DFT results

Calculations on Sc3Ga2AlN6 [Cm, monoclinic] ((100)-plane biaxial strain: +1.6%, cell clamped out of plane) with r2SCAN yield a me* of 0.31 m_e.
With PBEsol, we obtain for GeHf2N4 [Pm, monoclinic] (remark: doubtful) a me* of 0.40 m_e.
With PBEsol+D3, we obtain for zincblende GaP [F-43m, cubic] ((001)-plane biaxial strain: +2.4%, cell clamped out of plane) a me* of 0.08 m_e. Experiment gives GaP (F-43m) an electron mass of 0.25 m_e (n-type, cyclotron mass, B along [100], pulsed-field cyclotron resonance).
Calculations on K2TaNbO6 [Fm-3m, cubic] with PBEsol yield a me* of 0.38 m_e.
With LDA, we obtain for InGaAl2N4 [P-6m2, hexagonal] a me* of 0.18 m_e.
With PBE, we obtain for ScAl2BAs4 [P3m1, trigonal] (remark: doubtful: the gap is so narrow that the bands may be inverted) a me* of 0.14 m_e.
Calculations on NaBaF3 [Pm-3m, cubic] with PBEsol yield a me* of 0.65 m_e.
Calculations on HfZrS2Se2 [P3m1] (+2.4% biaxial strain in the (0001) plane, other dimensions held) with LDA+SOC yield a me* of 0.57 m_e.
With TASK, we obtain for Ga4PAs3 [I-42m] (-1.5% biaxial strain in the (001) plane) a me* of 0.09 m_e. As measured, GaP0.25As0.75 (alloy, F-43m) has an electron mass of 0.15 m_e (5.7e+18 carriers per cm³, 300 K, n-type, reflectivity and Faraday rotation).
With GLLB-SC, we obtain for BeZnSeTe [P3m1, trigonal] a me* of 0.52 m_e.
With PBE, we obtain for WAs2O7 [P21/c, monoclinic] (+1.6% equibiaxial strain in (010)) a me* of 1.02 m_e.
With LDA, we obtain for In2GaAlN4 [R3m] a me* of 0.10 m_e.